First-principles data

## SbSeCl (space group C2)
DFT-LDA results
remark: doubtful: it includes the strain energy of another functional's geometry
configurational energy (P21/m ordering taken as zero): 81.98 meV per atom

## TeAsI (space group Pm), Pm ordering, 67% unlike pairs
LAK results
remark: doubtful: it includes the strain energy of another functional's geometry
configurational energy (P21/m ordering taken as zero): 160.9 meV per atom

## Mo2SSe3 (space group Pmn21)
HSE06+D3 results
configurational energy (P21/m ordering taken as zero): 0.308 meV per atom